Computed values

Compound  System  Method  Remark  Result
the reaction (CH3)3CNH2* → CH3C(CH2)(CH3)NH2* + H* on Ru(0001) precovered with 5.9 Cl per nm²  1.02 nm² cell  harmonic transition-state theory on optB88-vdW//rev-vdW-DF2  the same calculation in rev-vdW-DF2 missed its lab check on clean surfaces' barriers; may be too fast, as any rise to the separated fragments isn't counted  log10 of the forward rate constant in s⁻¹ (200 °C) 3.0; log10 of the forward rate constant in s⁻¹ (300 °C) 4.6; log10 of the forward rate constant in s⁻¹ (400 °C) 5.7
the reaction Ir(C2H4)2(acac)* → Ir(C2H4)(acac)* + C2H4* on Ir(111) precovered with 5.6 CO per nm²  1.61 nm² cell, acac: acetylacetonate  harmonic transition-state theory on RPBE//rev-vdW-DF2  may be too fast, as any rise to the separated fragments isn't counted; the reactant is unbound in this method, so this means little  log10 of the forward rate constant in s⁻¹ (200 °C) 6.9; log10 of the forward rate constant in s⁻¹ (300 °C) 8.0; log10 of the forward rate constant in s⁻¹ (400 °C) 8.8
surface reaction between Al(CH3)3* and MoO2I2* giving Al(CH3)3I* and MoO2I* on molybdenum (111)  -  harmonic transition-state theory on r2SCAN+rVV10//rev-vdW-DF2  the same calculation in rev-vdW-DF2 missed its lab check on barriers; a bond is so stretched that an adsorbate may be little more than its pieces; the barrier may be far too high, as the path may not begin at the reactant's lowest pose; only an estimate, as no saddle converged; further bonds break past the saddle  log10 of the forward rate constant in s⁻¹ (200 °C, per site at unit coverages) -24.2; log10 of the forward rate constant in s⁻¹ (300 °C, per site at unit coverages) -17.8; log10 of the forward rate constant in s⁻¹ (400 °C, per site at unit coverages) -13.3
reaction Rh(C2H4)2(acac)* → Rh(CH3C(O)CHC(CH2)O)(C2H4)2* + H* on Rh(111) precovered with 10.2 H per nm²  1.57 nm² cell, acac: acetylacetonate  harmonic transition-state theory on r2SCAN+rVV10//rev-vdW-DF2  the same calculation in rev-vdW-DF2 missed its lab check on clean surfaces' barriers; the slab's lower magnetic state isn't used; may be too fast, as any rise to the separated fragments isn't counted  log10 of the forward rate constant in s⁻¹ (200 °C) 9.8; log10 of the forward rate constant in s⁻¹ (300 °C) 10.4; log10 of the forward rate constant in s⁻¹ (400 °C) 10.9
reaction Al(CH3CH(CH2)CH3)I* → Al(CH3CH(CH2)CH3)* + I* on Al/Cu-terminated θ-CuAl2(101)  -  harmonic transition-state theory on rev-vdW-DF2  this method missed its lab check on barriers  log10 of the forward rate constant in s⁻¹ (200 °C) 9.3; log10 of the forward rate constant in s⁻¹ (300 °C) 9.9; log10 of the forward rate constant in s⁻¹ (400 °C) 10.3; log10 of the backward rate constant in s⁻¹ (300 °C, per site at unit coverages) 9.0